r2SCAN meta-GGA gives HfZr3N2 (space group P-3m1) (remark: the magnetic order is undecided) a largest atomic moment of 0.06 μB, a magnetisation of 0.09 T and a size of the spin polarisation at Fermi level of 20 %.
r2SCAN meta-GGA predicts that hexagonal close-packed palladium has a largest atomic moment of 0.44 μB, a magnetisation of 0.33 T, a size of the spin polarisation at Fermi level of 82 % and a lead of parallel spins over the best other order of 15 meV per magnetic atom.